Task: estimate the GFN1-xTB (tight binding) result for Pt2SSe3 [Pm, No. 6] (remark: doubtful: it relaxed to a cell whose proportions differ from the given one's by over 8%).
Answer: density of electronic states g(E) within roughly 0.4 eV on either side of the Fermi level 0.148 states/eV per atom